Calculated properties

Calculations on monoclinic YSe$_{2}$ (yttrium diselenide) (space group P2$_{1}$/c) with HSE yield a theoretical bandgap of 0.5 eV.
Calculations on hexagonal NaNbO$_{2}$ (space group P6$_{3}$/mmc) with r²SCAN yield a density of 5.64 g/cc, an E$_{hull}$ (compound itself excluded from the hull) of -88 meV per atom and an atomisation energy per atom of 5.76 eV per atom.
With GGA-PBE, we obtain for hexagonal BaIn$_{2}$As$_{2}$ (space group P6$_{3}$/mmc) a heat of formation of -0.6 eV per atom.
With GGA-PBE, we obtain for tetragonal ScZrBi (space group I4/mmm) a density of 7.83 g/cc, an atomisation energy per atom of 4.77 eV per atom and an electronic density of states at the Fermi level N(E$_{F}$) of 1.18 per eV per atom.
Calculations on triclinic BaGeB$_{2}$O$_{6}$ (space group P1) with HSE yield a theoretical bandgap of 6.5 eV.
Calculations on hexagonal Cs$_{2}$Hg$_{3}$In$_{3}$ (space group P$\bar{6}$m2) with r²SCAN yield a heat of formation of -0.2 eV per atom.
With r²SCAN, we obtain for B2 HfCo (space group Pm$\bar{3}$m) (non-spin-polarized) a shear modulus G of 51 GPa and a Young's modulus of elasticity of 138 GPa.
Calculations on tetragonal Cs$_{2}$Cu$_{3}$CdSe$_{4}$ (space group P$\bar{4}$m2) with r²SCAN yield a density of 5.70 g/cc, an E$_{hull}$ (compound itself excluded from the hull) of 34 meV per atom, an atomisation energy per atom of 3.15 eV per atom and an electronic density of states at the Fermi level N(E$_{F}$) of 0.46 per eV per atom.
With r²SCAN, we obtain for tetragonal Na$_{5}$LiSb$_{2}$ (space group P$\bar{4}$m2) a r2SCAN electronic dielectric constant of 7.92.
With r²SCAN, we obtain for BaY2F8 (space group C2/m) a magnetization M of 0.0 μB/atom.
Calculations on monoclinic BaCoMnOS$_{2}$ (space group P2$_{1}$/m) with r²SCAN yield a density of 4.36 g/cc, an E$_{hull}$ (compound itself excluded from the hull) of 3 meV per atom and an atomisation energy per atom of 4.76 eV per atom.
With r²SCAN, we obtain for tetragonal Hf$_{2}$W$_{2}$Re$_{2}$Os (space group I4/mmm) (non-spin-polarized) a density of 18.50 g/cc, an atomisation energy per atom of 7.77 eV per atom and an electronic density of states at the Fermi level N(E$_{F}$) of 0.46 per eV per atom.
With r²SCAN, we obtain for Te2SO7 (space group Pmn21) a high-frequency dielectric constant of 3.84.
With r²SCAN, we obtain for tetragonal NaLiF$_{2}$ (space group I4$_{1}$/amd) a heat of formation of -3.0 eV per atom.
Calculations on cubic Ba$_{2}$AuBi (space group Fm$\bar{3}$m) (non-spin-polarized) with r2SCAN+rVV10 yield an incompressibility of 35 GPa.
Calculations on cubic Fe$_{7}$Pt (space group Im$\bar{3}$m) with GGA-PBE yield a theoretical bandgap of 0.0 eV.